Simulation summary

formula & space group & system & theory & calculated minimum direct band gap [eV] \\
\hline
K2Te & Fm-3m & at 3 GPa & r2SCAN+D3(BJ) & 3.158 \\